Task: estimate the PBE+U result for TlCoZrF7 (space group Cmcm).
Answer: formation energy -3.18 eV/atom

Q: What does DFT (PBE) give for NiPtCoFe (space group No. 47)?
A: The formation energy is -0.16 eV/atom.